Simulation summary

Li2YCuAs2 (#156) / PBE / formation energy: -0.88 eV per atom
LiMgH4 (#166) / r²SCAN / formation energy: 0.02 eV per atom
RbCuMnS2 (#119) / r²SCAN / density: 4.15 g/cm³ / energy above competing phases: -14 meV/atom / cohesive energy: 3.80 eV/atom
Cs3CoF6 (#12) / r2SCAN+U / formation energy: -2.73 eV per atom
CaAu2Ga2 (#129) / r²SCAN / density: 9.40 g/cm³ / energy above competing phases: -23 meV/atom / cohesive energy: 3.53 eV/atom / states at Fermi level: 0.36 per eV per atom
Na2AuBi (Cmcm) / r2SCAN+rVV10 / density: 7.26 g/cm³ / energy above competing phases: -18 meV/atom / cohesive energy: 2.56 eV/atom
Co3PtH (Pm-3m) / PBEsol / largest atomic moment: 1.43 μB / magnetisation: 1.17 T / size of the spin polarisation at Fermi level: 55 % / lead of parallel spins over the best other order: 100 meV per magnetic atom
Al(CO3)(OH)·H2O (#9) / HSE06 / calculated band gap: 6.95 eV